Computed values

Sr2SI2 in P-3m1
functional: DFT (LDA)
volume: 34 Å³ per atom

MgRh2PtB in P4/mmm
functional: SevenNet-l3i5 (machine-learned potential)
remark: without LO-TO splitting
ω_max(Γ): 599 cm⁻¹

Li2TaBiO6 in R3, +1.5% equibiaxial strain in (0001)
functional: DFT-PBEsol
volume: 11 Å³ per atom

Ta2Si in P-3m1
functional: DFT-HSE06
density of electronic states g(E) within roughly 0.2 eV on either side of the Fermi level: 0.275 states/eV per atom
average vF: 5.297 10⁵ m/s

Mn5Co in P-62m
functional: RPA@r2SCAN
formation energy from the elements: 0.0 eV atom⁻¹

CdGeIn4O8 in R3m
functional: rMS-RPBEl
hole conductivity effective mass (directional harmonic mean): 1.594 m0

LaYZnAl in Imm2
functional: DFT-r2SCAN
a-axis lattice constant: 5.233 Å
b lattice parameter: 5.234 Å
lattice parameter c: 7.400 Å
theoretical density: 5.247 g cm⁻³
mean nearest-neighbor separation: 3.204 Å
mean interatomic distance between aluminum and its 8 nearest neighbouring atoms: 3.205 Å

CaVO3 in Cmcm
functional: PBEsol+U
largest atomic spin magnetic moment: 1.061 μ_B

GeC in Imm2
functional: rMS-RPBEl
calculated minimum direct band gap: 1.805 eV

RbKNaAs in P63mc
functional: PET-OMAD-S (machine-learned potential)
formation energy from the elements: -0.3 eV atom⁻¹

BaIrNiGa in R3m
functional: DFT-HSE06
density of electronic states g(E) within roughly 0.2 eV on either side of the Fermi level: 0.440 states/eV per atom
average vF: 2.620 10⁵ m/s

Rb3K3TeS2Se3 in R3, uniaxially strained by +0.75% along [1-100]
functional: DFT-HSE06
wavenumber of the lowest-lying optical phonon at the Brillouin zone centre (negative if imaginary): 41.08 cm⁻¹